{"formula": "ordered Hf0.5Zr0.5Ge", "sg": "Pmc2_1, no. 26", "xc": "PET-OMAD-S (machine-learned potential)", "remark": "without LO-TO splitting", "highest-frequency Γ mode without LO–TO splitting [cm^-1]": 247}
{"formula": "VNi2Zn", "sg": "P4/mmm", "case": "(110) surface, 5.4 Å film", "xc": "HISS", "remark": "doubtful: it includes the strain energy of another functional's geometry", "specific surface energy [J m⁻²]": 2.2}
{"formula": "La3Se2S", "sg": "P-3m1, no. 164", "case": "neutral krypton at an interstitial site, 24-atom host supercell", "xc": "DFT-PBEsol", "average DOS within approximately ±0.4 eV of the Fermi level [states/eV per atom]": 0.533}
{"formula": "BaMnFeAs2", "sg": "I-4m2", "case": "(100) surface, 7.9 Å film", "xc": "DFT-r2SCAN", "theoretical band-gap energy [eV]": 0.0}
{"formula": "Al2InAs2Sb(100) surface", "sg": "I-4m2, no. 119", "case": "film 6.3 angstroms in thickness", "xc": "DFT (LDA)", "VBM depth below vacuum [eV]": 5.0}
{"formula": "Bi2Sc2K2Se", "sg": "I4/mmm, no. 139", "case": "antimony-on-selenium substitution, substitution level 1/5", "xc": "r2SCAN+D3(BJ)", "average DOS within approximately ±0.4 eV of the Fermi level [states/eV per atom]": 0.252}
{"formula": "SrZrO3", "sg": "Pnma", "case": "Ta substituting for Zr, 1 in 8", "xc": "optB88-vdW", "remark": "doubtful: it includes the strain energy of another functional's geometry", "substitution energy E_sub [eV]": 2.4}
{"formula": "TiV2Si6", "sg": "C222", "case": "neutral Si vacancy (next to 5 Si, 3 Ti and 2 V), 36-atom cell", "xc": "DFT-r2SCAN", "average DOS within approximately ±0.4 eV of the Fermi level [states/eV per atom]": 0.416}
{"formula": "chromium(III) oxychloride", "sg": "Pmmn, no. 59", "case": "2D form, 1L nanosheet", "xc": "DFT-r2SCAN", "VBM depth below vacuum [eV]": 6.5}
{"formula": "AlTa3C2 MAX phase", "case": "germanium-on-carbon substitution, substitution level 1/16", "xc": "rev-vdW-DF2", "remark": "doubtful: it includes the strain energy of another functional's geometry", "substitution energy E_sub [eV]": 5.3}
{"formula": "ordered InAs0.2Sb0.8(100) surface", "sg": "I-4, no. 82", "case": "film 20.3 angstroms in thickness", "xc": "WC", "VBM depth below vacuum [eV]": 4.2}
{"formula": "Cu5Pt3", "sg": "Cmmm, no. 65", "case": "neutral platinum monovacancy (next to 10 Cu and 2 Pt), 32-atom host supercell", "xc": "DFT-PBEsol", "average DOS within approximately ±0.4 eV of the Fermi level [states/eV per atom]": 0.681}
{"formula": "SnV", "case": "slab model of the (10-11) surface, with a thickness of about 8 Å", "xc": "DFT-PBEsol", "average DOS within approximately ±0.2 eV of the Fermi level [states/eV per atom]": 0.897}
{"formula": "IrMo5V6", "sg": "Immm, no. 71", "case": "neutral vanadium monovacancy (8-fold site), 24-site supercell, all Δμ = 0 relative to the elemental phases", "xc": "MACE-MPA-0 (machine-learned potential)", "formation enthalpy [eV]": 3.4}
{"formula": "Sn2Zn2Ca", "sg": "I4/mmm, no. 139", "xc": "PET-OMAD-S (machine-learned potential)", "formation energy per atom [eV atom⁻¹]": -0.3}
{"formula": "MnFeAl", "sg": "P4/nmm", "case": "(110) surface, 7.9 Å film", "xc": "PBEsol+DMFT", "maximum dynamically screened moment of a d shell in the paramagnetic state [Bohr magnetons]": 1.720, "largest equal-time local magnetic moment of any d shell [Bohr magnetons]": 2.298}
{"formula": "SnHgCu2S3Se", "sg": "Cm, no. 8", "case": "iodine-on-selenium substitution, substitution level 1/4", "xc": "DFT-PBEsol", "theoretical HOMO-LUMO gap [eV]": 0.000}
{"formula": "PtSrRa2O6(110) surface", "sg": "Fm-3m, no. 225", "case": "film 9.1 angstroms in thickness", "xc": "HSE03", "vacuum work function [eV]": 4.9}
{"formula": "AgBaSi(11-20) surface", "sg": "P6_3/mmc, no. 194", "case": "film 8.7 angstroms in thickness", "xc": "DFT (LDA)", "vacuum work function [eV]": 3.0}
{"formula": "MnZr6Si2", "sg": "P31m, no. 157", "case": "neutral silicon monovacancy, 27-atom host supercell", "xc": "DFT-r2SCAN", "average DOS within approximately ±0.4 eV of the Fermi level [states/eV per atom]": 1.025}
{"formula": "ordered Sn0.5Ge0.5Si2N4", "sg": "Pm, no. 6", "xc": "MACE-MPA-0 (machine-learned potential)", "B0 [GPa]": 183}
{"formula": "Rh2SrSiGe", "sg": "I4mm, no. 107", "case": "lead-on-germanium substitution, substitution level 1/5", "xc": "MACE-MPA-0 (machine-learned potential)", "substitution energy E_sub [eV]": 1.4}
{"formula": "ordered Hf0.5Ti0.5S0.25Se1.75", "sg": "P3m1, no. 156", "case": "neutral antisite titanium on the hafnium sublattice (next to 3 S and 3 Se), 36-site supercell, all Δμ = 0 relative to the elemental phases", "xc": "DFT (LDA)", "remark": "doubtful: it includes the strain energy of another functional's geometry", "formation enthalpy [eV]": 0.8}
{"formula": "MgZrN2", "sg": "Pnma", "case": "(001) surface, 11.1 Å film", "xc": "DFT (LDA)", "VBM depth below vacuum [eV]": 4.1}